{"compound": "WNb2Mo3", "space_group": "Amm2", "method": "DFT-r2SCAN", "electrical resistivity at 300 K [uOhm cm]": 5}
{"compound": "Ta3W4Mo", "space_group": "Pmm2", "method": "DFT-PBEsol", "electrical resistivity at 300 K [uOhm cm]": 42}
{"compound": "Ru7Cu", "space_group": "Cmm2", "method": "DFT-PBEsol", "electrical resistivity at 300 K [uOhm cm]": 34}
{"compound": "Cu6GaGe", "space_group": "P-6m2", "method": "DFT-PBEsol", "electrical resistivity at 300 K [uOhm cm]": 7}
{"compound": "LaCu2Ag3", "space_group": "P6/mmm", "system": "using the LaPt2Ag3 cell parameters", "method": "DFT-r2SCAN", "electrical resistivity at 300 K [uOhm cm]": 26}
{"compound": "Ti4MgC2P", "space_group": "P-6m2", "method": "DFT-r2SCAN", "electrical resistivity at 300 K [uOhm cm]": 31}
{"compound": "W4Mo2C3Si3", "space_group": "P3m1", "method": "DFT-r2SCAN", "electrical resistivity at 300 K [uOhm cm]": 55}
{"compound": "Ru4Zn2SnGe", "space_group": "P4/mmm", "system": "using the Ru4Zn2GaGe cell parameters", "method": "DFT-PBEsol", "electrical resistivity at 300 K [uOhm cm]": 13}
{"compound": "SrMgZnGa2", "space_group": "I-4m2", "method": "DFT-PBEsol", "electrical resistivity at 300 K [uOhm cm]": 14}
{"compound": "BaSrCa2Pt", "space_group": "P4/mmm", "method": "DFT-r2SCAN", "electrical resistivity at 300 K [uOhm cm]": 37}
{"compound": "MgHfIrZn", "space_group": "F-43m", "system": "using the MgTiIrZn cell parameters", "method": "DFT-r2SCAN", "electrical resistivity at 300 K [uOhm cm]": 25}
{"compound": "TaAgZn2", "space_group": "P4mm", "system": "using the TaCuZn2 cell parameters", "method": "DFT-r2SCAN", "electrical resistivity at 300 K [uOhm cm]": 8}